First-principles data

TaMoCN (P-6m2), (11-20) surface, 7.3 Å film by r2SCAN meta-GGA => specific surface energy 2.69 J/m²
In6PAs4Sb (#146) by GGA-PBEsol => calculated E_LUMO − E_HOMO 0.000 eV